* m-zirconium(IV) oxide, Ni substitutional on Zr, charge +2, spin 1, about C1 symmetry, nucleus: O with 3 Zr at 2.15 to 2.23 Å, 2.57 Å from the atom with the most spin: HSE06 (remark: a lower, rearranged state exists) isotropic hyperfine parameter a for ¹⁷O -25.2 MHz, electron–nuclear dipolar coupling constant T for ¹⁷O (A∥ = A<sub>iso</sub> + 2T) -61.2 MHz, C<sub>Q</sub>(¹⁷O) -13.1 MHz, asymmetry of the EFG tensor 0.03, atomic spin population (Voronoi partitioning) 0.793 electrons, integrated s spin density inside the atomic PAW sphere 0.012 electrons
* hafnium(IV) oxide (space group Pca2<sub>1</sub>), Si substitutional on Hf complexed with a vacant O site, charge -3, spin 1/2, on the O site with 3 Hf at a mean 2.10 Å, about C1 symmetry, nucleus: O with 3 Hf at 2.04 to 2.10 Å, 2.89 Å from the atom with the most spin: r²SCAN on HSE06 geometries (remark: the electron may be partly the host's own; in a test radical the isotropic part was over 25% off the all-electron value) isotropic hyperfine parameter a for ¹⁷O -9.75 MHz, electron–nuclear dipolar coupling constant T for ¹⁷O (A∥ = A<sub>iso</sub> + 2T) -3.78 MHz
* corundum (aluminum(III) oxide), Cl substitutional on O complexed with a Ga substitutional on Al, charge +2, spin 1/2, about C1 symmetry, nucleus: O with 4 Al at 1.90 to 2.10 Å, 2.34 Å from the atom with the most spin: r²SCAN on HSE06 geometries (remark: in a test radical the isotropic part was over 25% off the all-electron value) isotropic hyperfine parameter a for ¹⁷O -53.0 MHz, electron–nuclear dipolar coupling constant T for ¹⁷O (A∥ = A<sub>iso</sub> + 2T) -52.2 MHz
* rock salt magnesium monoxide, Os substitutional on Mg, charge +2, spin 1, about D4h symmetry, nucleus: O with 6 Mg at 2.09 to 2.13 Å, 3.62 Å from the atom with the most spin, mean of 8 alike: r²SCAN on HSE06 geometries (remark: in a test radical the isotropic part was over 25% off the all-electron value) isotropic hyperfine parameter a for ¹⁷O -0.23 MHz, electron–nuclear dipolar coupling constant T for ¹⁷O (A∥ = A<sub>iso</sub> + 2T) -0.18 MHz
* antiferrodistortive strontium titanium trioxide, Au substitutional on Ti, charge -2, spin 1/2, about C1 symmetry, nucleus: O with 1 Ti at 1.75 Å, 1 Au at 2.31 Å and 3 Sr at 2.45 to 3.08 Å, 2.31 Å from the atom with the most spin: HSE06 (remark: this charge is never the stable one; some of the distortion may be the host's own) isotropic hyperfine parameter a for ¹⁷O 7.71 MHz, electron–nuclear dipolar coupling constant T for ¹⁷O (A∥ = A<sub>iso</sub> + 2T) -0.32 MHz, C<sub>Q</sub>(¹⁷O) -1.49 MHz, asymmetry of the EFG tensor 0.60, atomic spin population (Voronoi partitioning) -0.005 electrons, integrated s spin density inside the atomic PAW sphere -0.001 electrons
* cubic Y2O3 (space group Ia-3), Ca on Y's site next to interstitial H, charge -1, spin 1/2, on the Y site with 6 O at a mean 2.28 Å, about C1 symmetry, nucleus: O with 4 Y at 2.26 to 2.31 Å and 1 H at 2.51 Å, 2.51 Å from the atom with the most spin: r²SCAN on HSE06 geometries (remark: this charge is never the stable one; in a test radical the isotropic part was over 25% off the all-electron value) isotropic hyperfine parameter a for ¹⁷O -17.4 MHz, electron–nuclear dipolar coupling constant T for ¹⁷O (A∥ = A<sub>iso</sub> + 2T) -9.27 MHz
* rutile titanium(IV) oxide, Cr substitutional on Ti, charge 0, spin 1, about C2 symmetry, nucleus: O with 2 Ti at 1.90 to 1.91 Å and 1 Cr at 2.08 Å, 2.08 Å from the atom with the most spin: r²SCAN on HSE06 geometries (remark: in a test radical the isotropic part was over 25% off the all-electron value) isotropic hyperfine parameter a for ¹⁷O 0.94 MHz, electron–nuclear dipolar coupling constant T for ¹⁷O (A∥ = A<sub>iso</sub> + 2T) 0.65 MHz
* wurtzite ZnO (space group P63mc), Ag on Zn's site next to N on O's site, charge +1, spin 1/2, about Cs symmetry, nucleus: O with 4 Zn at 1.93 to 2.03 Å, 4.8 Å from the atom with the most spin: HSE06 (remark: this charge is never the stable one; the ground state is unsure) isotropic hyperfine parameter a for ¹⁷O 11.4 MHz, electron–nuclear dipolar coupling constant T for ¹⁷O (A∥ = A<sub>iso</sub> + 2T) 4.30 MHz, C<sub>Q</sub>(¹⁷O) -1.57 MHz, asymmetry of the EFG tensor 0.53, atomic spin population (Voronoi partitioning) -0.026 electrons, integrated s spin density inside the atomic PAW sphere -0.002 electrons
* ordered Hf<sub>0.5</sub>Zr<sub>0.5</sub>O<sub>2</sub> (space group Pc), Sc substitutional on Hf complexed with a Ta substitutional on Hf, polar orthorhombic phase, Hf and Zr in alternate (001) planes, charge -1, spin 1/2, about C1 symmetry, nucleus: O with 1 Ta at 2.13 Å, 2 Zr at 2.15 to 2.24 Å and 1 Hf at 2.25 Å, 2.13 Å from the atom with the most spin: PBEsol on HSE06 geometries isotropic hyperfine parameter a for ¹⁷O 1.46 MHz, electron–nuclear dipolar coupling constant T for ¹⁷O (A∥ = A<sub>iso</sub> + 2T) -3.15 MHz, C<sub>Q</sub>(¹⁷O) 0.92 MHz, atomic spin population (Voronoi partitioning) 0.038 electrons
* beta-gallium sesquioxide (space group C2/m), Fe substitutional on Ga complexed with a S substitutional on O, charge +2, spin 5/2, on the O site with 3 Ga at a mean 1.91 Å and the Ga site with 6 O at a mean 2.00 Å, about C1 symmetry, nucleus: O with 2 Ga at 1.85 to 1.87 Å and 1 Fe at 1.94 Å, 1.94 Å from the atom with the most spin: HSE06 isotropic hyperfine parameter a for ¹⁷O -14.9 MHz, electron–nuclear dipolar coupling constant T for ¹⁷O (A∥ = A<sub>iso</sub> + 2T) 1.69 MHz, C<sub>Q</sub>(¹⁷O) 5.81 MHz, asymmetry of the EFG tensor 0.11, atomic spin population (Voronoi partitioning) 0.121 electrons, integrated s spin density inside the atomic PAW sphere 0.009 electrons
* cubic boron nitride, O substitutional on N complexed with a Si substitutional on B, charge +1, spin 1/2, about Cs symmetry, nucleus: O with 2 B at 1.51 Å and 1 Si at 1.66 Å, part of the defect, 2.09 Å from the atom with the most spin: r²SCAN on HSE06 geometries (remark: this charge is never the stable one; in a test radical the isotropic part was over 25% off the all-electron value) isotropic hyperfine parameter a for ¹⁷O -258 MHz, electron–nuclear dipolar coupling constant T for ¹⁷O (A∥ = A<sub>iso</sub> + 2T) -17.2 MHz
* rutile germanium(IV) oxide, W substitutional on Ge, charge +1, spin 1/2, about D2h symmetry, nucleus: O with 2 Ge at 1.89 to 1.94 Å and 1 W at 1.94 Å, 1.94 Å from the atom with the most spin, mean of 4 alike: r²SCAN on HSE06 geometries (remark: in a test radical the isotropic part was over 25% off the all-electron value) isotropic hyperfine parameter a for ¹⁷O -0.51 MHz, electron–nuclear dipolar coupling constant T for ¹⁷O (A∥ = A<sub>iso</sub> + 2T) -2.52 MHz
* bixbyite diindium trioxide (space group Ia-3), Au substitutional on In, charge +1, spin 1/2, on the In site with 6 O at a mean 2.18 Å, about Ci symmetry, nucleus: O with 1 Au at 2.03 Å and 3 In at 2.22 to 2.27 Å, 2.03 Å from the atom with the most spin, mean of 4 alike: r²SCAN on HSE06 geometries (remark: this charge is never the stable one; in a test radical the isotropic part was over 25% off the all-electron value) isotropic hyperfine parameter a for ¹⁷O -8.97 MHz, electron–nuclear dipolar coupling constant T for ¹⁷O (A∥ = A<sub>iso</sub> + 2T) -4.54 MHz
* indium gallium zinc oxide (space group P2/m), W substitutional on In, Ga and Zn ordered in rows, charge +1, spin 1, on the In site with 6 O at a mean 2.19 Å, about C2h symmetry, nucleus: O with 1 Ga at 1.99 Å, 1 W at 2.12 Å and 2 In at 2.24 Å, 2.12 Å from the atom with the most spin, mean of 2 alike: DD-PBE0 on HSE06 geometries (remark: sensitive to the k-mesh) isotropic hyperfine parameter a for ¹⁷O 0.35 MHz, electron–nuclear dipolar coupling constant T for ¹⁷O (A∥ = A<sub>iso</sub> + 2T) 1.70 MHz, C<sub>Q</sub>(¹⁷O) 1.60 MHz, atomic spin population (Voronoi partitioning) 0.059 electrons
* alpha-quartz SiO2 (space group P3221), B on Si's site next to S on O's site, charge 0, spin 1/2, about C1 symmetry, nucleus: O with 2 Si at 1.61 Å, 3.02 Å from the atom with the most spin: HSE06 isotropic hyperfine parameter a for ¹⁷O -7.56 MHz, electron–nuclear dipolar coupling constant T for ¹⁷O (A∥ = A<sub>iso</sub> + 2T) -2.22 MHz, C<sub>Q</sub>(¹⁷O) -5.37 MHz, asymmetry of the EFG tensor 0.17, atomic spin population (Voronoi partitioning) 0.016 electrons, integrated s spin density inside the atomic PAW sphere 0.001 electrons
* disilicon dinitride oxide (space group Cmc2<sub>1</sub>), C substitutional on N complexed with antisite N on the O sublattice, charge +1, spin 1/2, about C1 symmetry, nucleus: O with 2 Si at 1.61 to 1.62 Å, 4.95 Å from the atom with the most spin: HSE06 isotropic hyperfine parameter a for ¹⁷O -1.13 MHz, electron–nuclear dipolar coupling constant T for ¹⁷O (A∥ = A<sub>iso</sub> + 2T) -0.20 MHz, C<sub>Q</sub>(¹⁷O) -5.30 MHz, asymmetry of the EFG tensor 0.02, atomic spin population (Voronoi partitioning) 0.001 electrons, PAW-sphere p spin population of the atom 0.001 electrons
* rutile tin(IV) oxide, Zn substitutional on Sn, charge -1, spin 1/2, about Cs symmetry, nucleus: O with 2 Sn at 2.13 to 2.16 Å and 1 Zn at 2.28 Å, with the most spin: r²SCAN on HSE06 geometries (remark: in a test radical the isotropic part was over 25% off the all-electron value) isotropic hyperfine parameter a for ¹⁷O -90.6 MHz, electron–nuclear dipolar coupling constant T for ¹⁷O (A∥ = A<sub>iso</sub> + 2T) -112 MHz
* hexagonal La2O3 (space group P-3m1), Ti on La's site, charge +2, spin 1/2, about Cs symmetry, nucleus: O with 5 La at 2.67 to 2.81 Å and 4 O at 2.96 to 2.97 Å, with the most spin: HSE06 isotropic hyperfine parameter a for ¹⁷O -40.2 MHz, electron–nuclear dipolar coupling constant T for ¹⁷O (A∥ = A<sub>iso</sub> + 2T) -126 MHz, C<sub>Q</sub>(¹⁷O) -16.0 MHz, asymmetry of the EFG tensor 0.00, atomic spin population (Voronoi partitioning) 0.890 electrons, integrated s spin density inside the atomic PAW sphere 0.012 electrons